r2SCAN+SOC predicts that a lutetium substitutional on scandium (8-fold site) in rhombohedral Sc4PtZn2Ga (R-3m, no. 166) (sublattice concentration 1/16) has a density of states within about 0.4 eV of the Fermi level of 0.506 states/eV per atom. optPBE-vdW predicts that a neutral vacancy on the silver sublattice in tetragonal Mg3La4Ag (P4/mmm, no. 123) (32-site supercell) has a density of states within about 0.4 eV of the Fermi level of 1.143 states/eV per atom. DFT (r2SCAN) predicts that a neutral silver interstitial in hexagonal BaSr2Ag6 (P6/mmm, no. 191) (27-site supercell) has a density of states within about 0.4 eV of the Fermi level of 0.383 states/eV per atom. hybrid DFT (HSE06) predicts that a neutral Ag vacancy (site 1 of 2) in Ag3SiTe4 (Pmn21) (32-atom cell) has a density of states within about 0.4 eV of the Fermi level of 0.488 states/eV per atom.